HSE06 run on diamond-cubic germanium, nearest-neighbor S_Ge–Al_Ge pair, at the measured lattice, charge 0, spin 1/2, about C3v symmetry, nucleus: Ge with 4 Ge at 2.45 to 2.46 Å, 9.78 Å from the atom with the most spin, mean of 3 alike (remark: the cell is far too small for this state; sensitive to the k-mesh; rough, as it's sensitive to the k-mesh; the isotropic part lacks core polarization) finished: isotropic ⁷³Ge hyperfine coupling a = -5.72 MHz, axial ⁷³Ge hyperfine coupling b (A∥ = a + 2b) = -0.09 MHz
HSE06 ΔSCF on r²SCAN geometries run on amorphous In-Ga-Zn oxide (In:Ga:Zn = 1:4:1), Ga atom (with a share of the trapped electrons; neighbours O at 1.86, 1.93 and 2.08 Å; nearest metal Ga at 2.42 Å; 3.12 Å from the defect) at an O vacancy holding one H (charge -1; as H on metal; the missing O was bonded to 2 Ga; nearest metals Ga at 1.9 Å, Ga at 2.3 Å, Zn at 2.6 Å, Ga at 2.9 Å and Zn at 3.0 Å) (remark: not checked against measurements; a learned potential made the glass; metals trap two of the electrons, and in HSE06 such forms are almost never as stable as charge +1; without the cell's charged background, about 0.2 eV higher per unit of positive charge) finished: core-level Ga 2p binding-energy shift (relative to its element's mean in the defect-free film) = -0.18 eV
ωB97M-V/C-PCM//B3LYP-D4 with no outer waters and a literature proton hydration energy run on equilibrium [Ba(C2H7O7P2)(H2O)6]⁺ + H2O ⇌ [Ba(C2H6O7P2)(H2O)7] + H⁺ in aqueous solution, ligand, in any protonation state: 1-hydroxyethane-1,1-diphosphonate (remark: the same calculation in ωB97M-V/SMD missed its lab check) finished: pKa at 25 °C = 2.3
r²SCAN on HSE06 geometries run on sapphire (aluminum oxide), nearest-neighbor N_O–Ca_Al pair, charge +1, spin 1/2, about C1 symmetry, nucleus: Al with 6 O at 1.83 to 2.01 Å, 2.63 Å from the atom with the most spin (remark: this charge is never the stable one; the isotropic part lacks core polarization) finished: isotropic ²⁷Al hyperfine coupling a = 17.0 MHz, axial ²⁷Al hyperfine coupling b (A∥ = a + 2b) = 1.72 MHz